the reaction Si2H6* → SiH3SiH2* + H* on Mo(110) precovered with 4.5 N(CH3)2 per nm², 1.12 nm² cell / r²SCAN+rVV10//rev-vdW-DF2 (remark: the same calculation in rev-vdW-DF2 missed its lab check on clean surfaces' barriers; the layer rearranges into a higher form than its reference, and a lower one may exist; an adsorbed state may be short-lived; the saddle is mainly another motion than the bond's breaking) / reverse activation barrier from the separately adsorbed products 3.01 eV